Simulation summary

When CuCl(100) on a CdP2(100) substrate is calculated with r2SCAN+rVV10, the separation work is 0.810 J/m2, the shortest interatomic distance across the interface is 2.19 Å and the interface dipole Δ is 1.53 eV. When LiF(100) on a BaO2(001) substrate, coincidence cell 2 is calculated with r2SCAN+rVV10, the separation work is 0.401 J/m2, the shortest interatomic distance across the interface is 2.63 Å and the interface dipole Δ is -0.597 eV. We ran r2SCAN meta-GGA on the (111) surface of Pd3P (Pnma) and found that its surface energy σ is 1.24 J/m2. When cubic CdS(100) on an Ag2BaS2(10-11) substrate is calculated with r2SCAN+rVV10, the separation work is 0.642 J/m2, the shortest interatomic distance across the interface is 2.53 Å and the interface dipole Δ is 0.625 eV. When Fm-3m BaF2(111) on F-43m AlP(110) is calculated with r2SCAN+rVV10, the separation work is 1.11 J/m2, the shortest interatomic distance across the interface is 1.78 Å and the interface dipole Δ is -2.85 eV. We ran r2SCAN+rVV10 on MgCu2(100) on a NaF(100) substrate (remark: this method failed a lab check: work of separation) and found that its separation work is 0.550 J/m2. We ran r2SCAN+rVV10 on LiI(110) on a CdGeAs2(101) substrate and found that its separation work is 0.366 J/m2, its shortest interatomic distance across the interface is 2.71 Å and its interface dipole Δ is 0.00602 eV. We ran r2SCAN meta-GGA on CsRb2YNb2O8 (P-3m1) and found that its formation energy from the elements is -2.85 eV/atom. When hexagonal Si3N4(10-10) on a Si(100) substrate, coincidence cell 2 is calculated with r2SCAN+rVV10, the shortest interatomic distance across the interface is 1.82 Å. We ran r2SCAN+rVV10 on Ge3N4(10-10) on a CuGaS2(101) substrate and found that its separation work is 1.36 J/m2, its shortest interatomic distance across the interface is 1.87 Å and its interface dipole Δ is -0.537 eV. When the ZnF2(100)/trigonal GeO2(10-11) heterojunction is calculated with r2SCAN+rVV10 with HSE06 band edges, the valence band offset of ZnF2 with respect to GeO2 is -0.165 eV and the conduction band offset of ZnF2 with respect to GeO2 is 0.556 eV. We ran r2SCAN+rVV10 with HSE06 band edges on the V(110)/Zr-terminated CaZrO3(010) interface and found that its φBn is 1.67 eV. When Sc3ZrO (P4/mmm) is calculated with r2SCAN meta-GGA, the volume is 18.9 Å3/atom. When the junction between MgTe and CdTe grown on CdTe(001) is calculated with HSE06 + spin-orbit coupling, the conduction band offset of CdTe with respect to MgTe is -1.01 eV, the valence band offset of MgTe with respect to CdTe is -0.663 eV, the computed band gap Eg of MgTe is 2.93 eV and the computed band gap Eg of CdTe is 1.27 eV. We ran r2SCAN+rVV10 on P63/mmc Co(0001) on Im-3m W(110), fit 3 and found that its separation work is 5.42 J/m2, its shortest interatomic distance across the interface is 2.55 Å and its contact potential difference V_CPD is -0.0450 eV. We ran r2SCAN+rVV10 on FeAl3Si2(001) on a cubic CuI(100) substrate and found that its shortest interatomic distance across the interface is 2.39 Å and its interface dipole Δ is -0.666 eV. We ran r2SCAN+rVV10 on NbAs(101) on a GaSb(110) substrate and found that its shortest interatomic distance across the interface is 2.56 Å and its interface dipole Δ is 0.329 eV. When Ca5Si3/Si(001) is calculated with r2SCAN meta-GGA, the specific interfacial energy is 0.267 J/m2. We ran r2SCAN+rVV10 with HSE06 band edges on a Nb5Si3(100) contact on MgS(100) (remark: this method failed a lab check: a barrier's change between two metals on one substrate) and found that its φBn is 1.78 eV and its φBp is 2.06 eV. We ran r2SCAN+rVV10 on tetragonal YSi2(001) on a BaO(100) substrate (remark: this method failed a lab check: work of separation) and found that its separation work is 1.19 J/m2. We ran r2SCAN+rVV10 on RuSe2(100) on a CaMg2As2(10-11) substrate and found that its separation work is 0.699 J/m2, its shortest interatomic distance across the interface is 2.50 Å and its interface dipole Δ is 0.890 eV. When the CdCl2(0001)/cubic ZnS(111)A heterojunction is calculated with r2SCAN+rVV10 with HSE06 band edges, the valence band offset of CdCl2 with respect to ZnS is -3.32 eV and the conduction band offset of CdCl2 with respect to ZnS is -1.86 eV. When BiTeCl on MoSi2N4 is calculated with HSE06 with r2SCAN's spin-orbit shift, the computed band gap Eg of MoSi2N4 is 2.40 eV and the computed band gap Eg of BiTeCl is 1.54 eV. We ran r2SCAN meta-GGA on the (10-13) surface plane of Pt3In2Sn (P6/mmm) and found that its surface energy σ is 0.94 J/m2.